{"formula": "P in place of one Ni atom 3.3 Å below the Ni/Si-terminated NiSi(010) surface", "case": "axes b < a < c", "xc": "rev-vdW-DF2", "height of P above the clean surface's top atoms [Å]": -3.21, "displacement of P from the lattice site [Å]": 0.40, "distance from P to the nearest Si [Å]": 2.29, "distance from P to the nearest Ni [Å]": 2.51, "Bader charge of P [e]": -1.07, "largest displacement of a host atom [Å]": 0.39}
{"formula": "amorphous In-Ga-Zn oxide (In:Ga:Zn = 2:1:3)", "case": "O vacancy (charge +1; the missing O was bonded to 2 In, 1 Ga and 1 Zn; nearest metals Ga at 1.8 Å, In at 2.3 Å, In at 2.4 Å, Zn at 2.5 Å and Ga at 3.2 Å)", "xc": "LAK on r2SCAN geometries", "remark": "not checked against measurements; a learned potential made the glass; it may ionize in a larger cell; this form is never the stable one in HSE06", "standard deviation of the whole ESR pattern from In, Ga and H hyperfine splittings [mT]": 64.5, "standard deviation of the whole ESR pattern from In, Ga and H hyperfine splittings (without the nucleus that adds most) [mT]": 47.6, "participation ratio of the spin (as a share of a cell of about 160 atoms)": 0.097}
{"formula": "4H-SiC", "sg": "P63mc", "case": "antisite Si on the C sublattice, quasi-cubic C site, spin moment 1 μB in charge state +1 and 0 μB in charge state 0", "xc": "HISS", "remark": "such barriers missed their lab check, and real ones can be far lower", "Marcus capture barrier (hole capture at charge 0) [eV]": 0.00}
{"formula": "bare Mo(110)", "case": "reaction Ru(tmm)(CO)3 → C7H5O3Ru* + H* (by C-H scission; Ru(tmm)(CO)3 = tricarbonyl(trimethylenemethane)ruthenium) at a full inhibitor layer of acetylacetone (enol) (bound by Hacac → C5H7O2* + ½ H2; 3.3 per nm²), less one molecule per cell,, 1.54 nm² cell", "xc": "rev-vdW-DF2//r2SCAN+rVV10", "remark": "not checked against measurements", "transition-state energy (relative to the separated reactants) [eV]": 0.42, "activation barrier (from the adsorbed state) [eV]": 0.81, "shift of the transition-state energy by the inhibitor (inhibited less uninhibited surface, each at its best site) [eV]": 5.02, "reaction energy (from the separated reactants to the adsorbed products) [eV]": -0.69}
{"formula": "isolated Li⁰–Sb⁰ atom pair", "case": "lowest electronic state obtained, classical binary collision, repulsive part of the potential only, energy in the centre-of-mass frame", "xc": "scalar-relativistic LDA", "remark": "not checked against measurements", "momentum-transfer cross section (at 100 eV) [Å²]": 2.19, "momentum-transfer cross section (at 300 eV) [Å²]": 1.17, "momentum-transfer cross section (at 1000 eV) [Å²]": 0.488, "momentum-transfer cross section (at 3000 eV) [Å²]": 0.196}
{"formula": "SiO2", "sg": "P3121", "case": "α-quartz structure, in tension along [10-10], other stresses relaxed", "xc": "r2SCAN meta-GGA", "remark": "past the peak, where the crystal may have given way", "distance between the Si-O neighbours that the load stretches most (at 45% tensile strain) [Å]": 1.986}
{"formula": "amorphous InGaO_x (In/Ga = 3/1)", "case": "O atom (bonded to 2 In and 1 Ga; 3.96 Å from the defect) at interstitial H (charge -1; as a hydroxyl; nearest metals Ga at 2.5 Å, Ga at 2.5 Å, In at 2.5 Å, In at 2.6 Å and In at 2.7 Å)", "xc": "HSE06 on r2SCAN geometries", "remark": "such values missed their lab check; a learned potential made the glass; metals trap two of the electrons, and in HSE06 such forms are almost never as stable as charge +1", "quadrupole coupling C_Q of ¹⁷O [MHz]": 6.35}
{"formula": "cyclo[CH2CH2CH2CHCH] adsorbed on Al/Ir-terminated IrAl(110)", "xc": "RPBE//rev-vdW-DF2", "remark": "the same calculation in rev-vdW-DF2 missed its lab check", "adsorption energy (negative if bound) [eV]": -0.27, "formation energy (against CH4(g) and H2(g)) [eV]": 5.10}
{"formula": "Al-for-N substitution in a monoclinic HfO2(001) stack with TiN(111) electrodes on both sides", "case": "interface 1, electrode-side interfacial plane, coordination 6 Ti, 6.3×10^13 cm^-2", "xc": "LAK", "remark": "one site in one model; the defect moves or rebonds away from this site; not checked against measurements", "formation energy at the electrode's Fermi level (against fcc Al and N2 molecules) [eV]": 6.22}
{"formula": "the reaction BHOCH(CH2N(CH3)2)(CH3)* → BOCH(CH2N(CH3)2)(CH3)* + H* on Ni(111)", "xc": "harmonic transition-state theory on optB88-vdW//rev-vdW-DF2", "remark": "the same calculation in rev-vdW-DF2 missed its lab check on barriers", "log10 of the forward rate constant in s⁻¹ (200 °C)": 12.6, "log10 of the forward rate constant in s⁻¹ (300 °C)": 12.8, "log10 of the forward rate constant in s⁻¹ (400 °C)": 13.0, "log10 of the backward rate constant in s⁻¹ (300 °C, per site at unit coverages)": 9.3}
{"formula": "gas-phase dissociative ionization e⁻ + PHEt → PEt⁺ + H + 2 e⁻", "xc": "r2SCAN-D4//ωB97X-D3(BJ)", "remark": "not checked against measurements", "thermochemical threshold energy at 0 K [eV]": 11.25}
{"formula": "amorphous-phase HfF4", "case": "reaction Hf* + F* + Zn(C2H5)2(g) → Hf(C2H5)* + ZnF(C2H5)(g) at a top Hf atom (originally bonded to 6 F), surface unit cell of 1.39 nm²", "xc": "r2SCAN+rVV10", "remark": "not checked against measurements; one site of one small amorphous model", "reaction energy of the ligand's uptake [eV]": 1.07}